Within HSE06 (relaxed in HSE06), interstitial hydrogen in amorphous indium aluminum zinc oxide (In:Al:Zn = 3:1:2) (site average) (remark: a learned potential made the glass; not checked against measurements; some of its traps are shallow in r2SCAN, and may ionise in a larger cell) is found to have a ΔE(hydride → OH beside 2 trapped e⁻, q = -1) of -0.59 eV.
Within HISS, interstitial H in non-crystalline In-Zn oxide of metal ratio In:Zn = 1:3 (site average) (remark: a learned potential made the glass; not checked against measurements; some of its traps are shallow in r2SCAN, and may ionise in a larger cell) is found to have a ΔE(hydride → OH beside 2 trapped e⁻, q = -1) of 0.09 eV.
interstitial H in non-crystalline In-Nb oxide of metal ratio In:Nb = 5:1 (site average) was studied in DFT (r2SCAN) (remark: a learned potential made the glass; not checked against measurements; some of its traps are shallow in r2SCAN, and may ionise in a larger cell), where its ΔE(hydride → OH beside 2 trapped e⁻, q = -1) equals -0.55 eV.
Within HSE06 (relaxed in HSE06), interstitial H in amorphous Sn-Zn oxide (Sn:Zn = 2:1) (mean over sites) (remark: a learned potential made the glass; not checked against measurements; some of its traps are shallow in r2SCAN, and may ionise in a larger cell) is found to have a ΔE(hydride → OH beside 2 trapped e⁻, q = -1) of -1.03 eV.
interstitial H in non-crystalline Ga-Sn oxide of metal ratio Ga:Sn = 1:1 (site average) was studied in hybrid DFT (HSE06) (remark: a learned potential made the glass; not checked against measurements; some of its traps are shallow in r2SCAN, and may ionise in a larger cell), where its ΔE(hydride → OH beside 2 trapped e⁻, q = -1) equals -1.16 eV.